Computed values

- Y2HfTiO7 [Cm]: GGA-PBE hole mass (harmonic mean over directions) 4.099 m_e
- Sc<sub>3</sub>In<sub>2</sub>N<sub>5</sub> [R-3m], at 4 GPa: GGA-PBE hole mass (harmonic mean over directions) 0.404 m_e
- Sr3HfSn2O9 [Cmmm]: GGA-PBEsol (remark: doubtful) hole mass (harmonic mean over directions) 1.093 m_e
- Al2PSb [P3m1], -1% uniaxial strain along [11-20]: r²SCAN hole mass (harmonic mean over directions) 0.284 m_e, energy relative to the unstrained cell 0.830 meV/atom, uniaxial stress, positive in tension -1.083 GPa
- W<sub>2</sub>SSe<sub>3</sub>, two-dimensional crystal, +0.8% uniaxial strain in its plane, at right angles to a shortest lattice vector: GGA-PBEsol hole mass (harmonic mean over directions) 0.438 m_e, energy relative to the unstrained cell 0.694 meV/atom, uniaxial stress, positive in tension 1.019 N/m
- AuAsSn<sub>2</sub>O<sub>6</sub> [Pmm2]: GGA-PBE (remark: doubtful: the gap is so narrow that the bands may be inverted) hole mass (harmonic mean over directions) 1.883 m_e
- CdZnBr<sub>2</sub>I<sub>2</sub> [Pmm2]: PBE+D3(BJ) (remark: doubtful) hole mass (harmonic mean over directions) 1.163 m_e
- In4TeSeS2 [P3m1]: r2SCAN+rVV10 hole mass (harmonic mean over directions) 0.499 m_e